{"formula": "BCl3 on α-quartz SiO2(0001) with 9.7 geminal silanols per nm²", "case": "molecularly adsorbed at 0.70 per nm²", "xc": "HSE06-D3//r2SCAN+rVV10", "remark": "the same calculation in r2SCAN+rVV10 missed its lab check", "adsorption energy (negative if bound) [eV]": -0.71}
{"formula": "CO on Mo(111)", "xc": "RPBE//rev-vdW-DF2", "remark": "the same calculation in rev-vdW-DF2 missed its lab check", "adsorption energy (negative if bound) [eV]": -1.42, "formation energy (against CH4(g), H2O(g) and H2(g)) [eV]": 1.29}
{"formula": "Ga(NEt2)3 adsorbed on hydroxylated α-Al2O3(0001), with 15.3 bridging OH per nm²", "case": "molecularly adsorbed at 0.73 per nm²", "xc": "ωB97M-V//r2SCAN+rVV10", "remark": "not checked against measurements; counts from the monomer, though the vapour can be largely dimers; a bond of the surface opens", "adsorption energy (negative if bound) [eV]": -1.46}
{"formula": "Zr(NMe2)4 adsorbed on Si(100)-(2×1), with one OH and one H on each dimer, and every OH on the same side of the row", "case": "molecularly adsorbed at 0.85 per nm²", "xc": "r2SCAN+rVV10", "remark": "not checked against measurements; at best metastable, as a reacted form is lower in r2SCAN+rVV10", "adsorption energy (negative if bound) [eV]": -1.28}
{"formula": "SiCl4 adsorbed on hydroxylated monoclinic HfO2(-111), with 2.3 terminal OH, 2.3 bridging OH and 2.3 H2O per nm²", "case": "coverage 0.76 per nm², intact", "xc": "RPA@PBEsol//r2SCAN+rVV10", "remark": "not checked against measurements; at best metastable, as a reacted form is lower in r2SCAN+rVV10; a bond of the surface opens", "adsorption energy (negative if bound) [eV]": -1.04}
{"formula": "H2 adsorbed on Ru(0001) precovered with 0.6 cymene per nm²", "case": "1.59 nm² cell, cymene: p-cymene", "xc": "r2SCAN+rVV10//rev-vdW-DF2", "remark": "the same calculation in rev-vdW-DF2 missed its lab check on clean surfaces", "adsorption energy (negative if bound) [eV]": -0.64}